DFT results

zinc blende ZnS by G0W0 with the Wannier-Mott model (from r2SCAN) -> energy of the lowest direct exciton by G0W0 and the Bethe-Salpeter equation 3.68 eV
AcCdInO$_{4}$ [Pnma] by PET-MAD, harmonic, on a structure that the potential relaxed and DFT didn't -> lowest optical phonon at Γ (negative if imaginary) by a learned potential 42 cm⁻¹, highest phonon at Γ without the LO shift by a learned potential 515 cm⁻¹, lowest phonon among the waves that double the cell (negative if imaginary) by a learned potential 30 cm⁻¹, most imaginary phonon (negative, or 0 if there is none) by a learned potential 0 cm⁻¹, top of the phonon spectrum by a learned potential 533 cm⁻¹, mean phonon frequency by a learned potential 252 cm⁻¹
SrMg2P2 [P-3m1] by DFT-PBE -> net magnetic moment 0.00 μB per atom
W$_{3}$Se$_{2}$Br$_{12}$ [C2/m] by r2SCAN+rVV10 -> volume 31.3 Å³ per atom
SmThAs$_{2}$S$_{2}$ [Pmma] by DFT-PBE -> formation energy -1.61 eV per atom
Cr$_{3}$Fe$_{3}$GeAs$_{2}$ [P$\bar{6}$2m] by DFT-PBE -> formation energy -0.09 eV per atom
AgTiF6 [P21/c] by DFT (r2SCAN) -> density 4.17 g/cm³, energy above competing phases 69 meV/atom, cohesive energy 4.30 eV/atom, states at Fermi level 0.19 per eV per atom
ZrBeSi$_{2}$ [P4/nmm] by DFT-PBE -> formation energy -0.49 eV per atom
CaBi$_{2}$Cl$_{2}$ [R$\bar{3}$m] by r2SCAN+rVV10 -> formation energy -1.61 eV per atom
LiFeF$_{3}$ [Cc] by r2SCAN+U -> net magnetic moment 0.00 μB per atom
KSiBO$_{4}$ [P6$_{3}$] by DFT (r2SCAN) -> net magnetic moment 0.00 μB per atom
HoAl [Pbcm] by DFT (r2SCAN) (remark: 4f moments left out) -> net magnetic moment 0.00 μB per atom [experiment: saturation moment per atom = 3.55 μB]
NaPd$_{2}$Zn$_{3}$ [P6/mmm] by DFT (r2SCAN) -> shear modulus 38 GPa, Young's modulus 99 GPa
MgMn$_{3}$Fe$_{8}$O$_{16}$ [Pm] by r2SCAN+U -> formation energy -1.89 eV per atom
Zn$_{2}$GaSbN$_{4}$ [Pc] by r2SCAN+D4 -> density 6.37 g/cm³, energy above competing phases -1 meV/atom
YBS$_{3}$ [Pna2$_{1}$] by PBEsol, quasi-harmonic to first order -> mean linear thermal expansion at 300 K by PBEsol 10.1 10⁻⁶/K, mean linear thermal expansion from 300 to 1000 K by PBEsol 10.9 10⁻⁶/K, mean Grüneisen parameter at 300 K by PBEsol 0.99, thermal pressure coefficient at 300 K by PBEsol 1.82 MPa/K